DFT results

- a regular As-As bond with added H and F near the interface of Al2O3 on As-terminated In0.5Ga0.5As(001), 1.2 Å into the In0.5Ga0.5As from interface 1, the upper As-terminated (001) face of In0.5Ga0.5As against Al2O3: HSE06 (remark: one site in one model; one charge is only metastable; the defect moves or rebonds away from this site; includes a wider rearrangement of the stack; this method missed its lab check) thermodynamic charge transition level ε(+2/+1) referenced to the In0.5Ga0.5As valence band maximum -0.29 eV